DFT results

* Cr4O4Br3Cl, sheet: r²SCAN (remark: doubtful) ionization potential 6.05 eV
* AlBP2, 2D form: PBEsol ionization potential 5.31 eV
* ThOS [P4/nmm], (100) surface, 3.9 Å film: TPSS ionization potential 6.56 eV
* indium mononitride, slab cut parallel to the (110) plane, ~11 Å thick: HSE06@PBE ionization potential 5.93 eV
* Sn2SiGe3 [P3m1], (11-20) surface, 4.2 Å film, hydrogen-capped: r²SCAN ionization potential 5.08 eV
* (10-10)-oriented WZ gallium monoarsenide surface, 10.3-Å-thick slab: HSE06@PBE ionization potential 5.25 eV [experiment: GaAs (F-43m): ionisation energy = 5.56 eV]
* Al2PAs [R3m], (11-20) surface, 5.9 Å film: HSE03 ionization potential 5.79 eV
* monoclinic ordered Sn0.5Ge0.5Sb2Se4 [#8], 2D form, 1-layer slab: PBE+D3(BJ) (remark: doubtful) ionization potential 5.46 eV